First-principles data

1. Bi2 O8 Sb1 V1 (P2/c), 2/2 superlattice: r²SCAN E_f -1.8 eV atom⁻¹
2. D022 niobium trialuminide (I4/mmm): PET-OMat-S (machine-learned potential) volume per atom 16 Å^3/atom
3. BaNiSn (C2/m): SevenNet-0 (machine-learned potential) volume per atom 28 Å^3/atom
4. SrNiAu2 (R3m): r²SCAN E_f -0.4 eV atom⁻¹
5. Nb2 Ni1 Ru1 (Pmma), 2/2 superlattice: LDA (remark: doubtful: it includes the strain energy of another functional's geometry) E_f -0.2 eV atom⁻¹
6. Mo1 Se8 W1 Zr2 (Pm), 1/1 superlattice: r²SCAN+D3(BJ) mean Mo–neighbor distance (6 nearest neighbors) 2.563 Å, mean W–neighbor distance (6 nearest neighbors) 2.563 Å
7. Mo2Cu3Ni3 (P-6m2): r²SCAN E_f 0.2 eV atom⁻¹
8. tantalum disilicide (Pnma): r²SCAN N(E) within ~0.4 eV of E_F 0.374 states/eV per atom